crystal & system & method & remark & result \\
\hline
Ru(tmm)(CO)2* → Ru(CO)2* + tmm* on the Ru(10-11) surface & tmm: trimethylenemethane & harmonic transition-state theory on optB88-vdW//rev-vdW-DF2 & the same calculation in rev-vdW-DF2 missed its lab check on barriers & log₁₀ of the forward rate constant k_f (s⁻¹) at 200 °C 7.1; log₁₀ of the forward rate constant k_f (s⁻¹) at 300 °C 8.4; log₁₀ of the forward rate constant k_f (s⁻¹) at 400 °C 9.3; log10 of the reverse rate coefficient in s⁻¹ per surface site at 300 °C, for unit coverages of the reacting species 5.5 \\
cyclo[CH(O)CHCHCHCHCH](ads) + O(ads) → cyclo[CCH(O)CHCHCHCH](ads) + OH(ads) on Mo(111) & - & harmonic transition-state theory on r2SCAN+rVV10//rev-vdW-DF2 & the same calculation in rev-vdW-DF2 missed its lab check on barriers & log10 of the site-normalized forward rate constant in s⁻¹ at unit coverages, 200 °C -3.4; log10 of the site-normalized forward rate constant in s⁻¹ at unit coverages, 300 °C -0.5; log10 of the site-normalized forward rate constant in s⁻¹ at unit coverages, 400 °C 1.6; log10 of the reverse rate coefficient in s⁻¹ per surface site at 300 °C, for unit coverages of the reacting species 2.0 \\